CuInSiTe4 in I-4 by TPSS → heat of formation -0.1 eV atom⁻¹